{"formula": "CaFeOS", "sg": "Cmc21", "case": "at 2 GPa", "xc": "revTPSS", "magnetization M [μB/atom]": 0.00}